acetylacetone (enol) adsorbed on hydroxylated monoclinic ZrO2(-111), with 4.5 bridging OH per nm² (undissociated, 0.75 molecules/nm²) was studied in r2SCAN+rVV10 (remark: at best metastable, as a reacted form is lower in r2SCAN+rVV10; a bond of the surface opens), where its shortest bond from adsorbate O to surface Zr equals 2.13 Å, its shortest bond from adsorbate C to surface O equals 1.50 Å, its largest change in C-O bond length on adsorption equals 0.124 Å and its largest change in C-C bond length on adsorption equals 0.085 Å.